Task: estimate the r²SCAN+rVV10 with HSE06 band edges result for cubic thallium bromide (100) grown on tetragonal magnesium hydride (100).
Answer: valence band offset ΔEv (positive if lower in MgH2) 2.34 eV and conduction band offset ΔEc (positive if lower in MgH2) -0.694 eV

Q: What does r2SCAN give for tetragonal Fe5Ni4 (I4/mmm, No. 139)?
A: The density ρ is 8.37 g/cm³, the energy above the convex hull of competing phases is 43 meV/atom, the E_coh is 4.71 eV per atom and the DOS at the Fermi level is 0.43 per eV per atom.

Q: What does r²SCAN+rVV10 give for Pm-3m Ti3InN(100) on R-3m CuAlO2(01-12)?
A: The shortest interatomic distance across the interface is 2.04 angstrom and the interface dipole (ID) is 0.0650 eV.

Task: estimate the r²SCAN+rVV10 with HSE06 band edges result for a tetragonal Nb5Te4 (100) contact on cubic ceria (110) (remark: this method failed a lab check: a barrier's change between two metals on one substrate).
Answer: n-type SBH 0.755 eV and p-type SBH 2.72 eV